Calculated properties

| Formula | Space group | Functional | Result |
|---|---|---|---|
| WFe$_{2}$O$_{6}$ | Pnnm, No. 58 | r2SCAN+U | nearest-neighbour W–O distance 1.88 angstrom; nearest-neighbour Fe–O distance 1.94 angstrom |
| Np$_{2}$KI$_{6}$ | P-31m, No. 162 | r2SCAN+rVV10 | nearest-neighbour Np–I distance 3.16 angstrom; nearest-neighbour K–I distance 3.44 angstrom |
| LiHF | Fmmm, No. 69 | r2SCAN+rVV10 | H–H nearest-neighbor distance 0.75 angstrom; nearest-neighbour Li–F distance 1.93 angstrom |
| TaCrCo | Imma | DFT (r2SCAN) | Cr–Cr nearest-neighbor distance 2.33 angstrom; nearest-neighbour Cr–Co distance 2.42 angstrom; nearest-neighbour Ta–Co distance 2.77 angstrom |
| C$_{9}$H$_{6}$Br$_{2}$Cl$_{2}$N$_{4}$O$_{2}$ | P-1, No. 2 | r2SCAN+rVV10 | nearest-neighbour H–N distance 1.01 angstrom; nearest-neighbour C–H distance 1.08 angstrom; nearest-neighbour C–O distance 1.21 angstrom; C–C nearest-neighbor distance 1.34 angstrom; nearest-neighbour C–N distance 1.34 angstrom; nearest-neighbour C–Cl distance 1.73 angstrom |
| Cu$_{2}$RhBa$_{8}$ | C2/m, No. 12 | r2SCAN+rVV10 | Cu–Cu nearest-neighbor distance 2.43 angstrom; nearest-neighbour Ba–Rh distance 2.98 angstrom; nearest-neighbour Ba–Cu distance 3.26 angstrom |
| LiBaAgSiS4 | I-4 | DFT (r2SCAN) | nearest-neighbour Si–S distance 2.13 angstrom; nearest-neighbour Li–S distance 2.50 angstrom; nearest-neighbour Ag–S distance 2.63 angstrom; nearest-neighbour Ba–S distance 3.21 angstrom |
| GaSbO$_{4}$ | I4$_{1}$md, No. 109 | DFT (r2SCAN) | nearest-neighbour Sb–O distance 1.95 angstrom; nearest-neighbour Ga–O distance 1.97 angstrom |
| HfMnK$_{2}$Se$_{4}$ | P2/m, No. 10 | r2SCAN+rVV10 | nearest-neighbour Hf–Se distance 2.68 angstrom; nearest-neighbour Mn–Se distance 2.71 angstrom; nearest-neighbour K–Se distance 3.17 angstrom |
| K2N3 | Fdd2 | r2SCAN+rVV10 | N–N nearest-neighbor distance 1.18 angstrom; nearest-neighbour K–N distance 2.80 angstrom |
| PuCrCsS$_{3}$ | Cmcm, No. 63 | r2SCAN+rVV10 | nearest-neighbour Cr–S distance 2.36 angstrom; nearest-neighbour Pu–S distance 2.76 angstrom; nearest-neighbour Cs–S distance 3.55 angstrom |
| NbTiF$_{6}$ | I4/mmm, No. 139 | r2SCAN+U | nearest-neighbour Ti–F distance 1.93 angstrom; nearest-neighbour Nb–F distance 2.03 angstrom |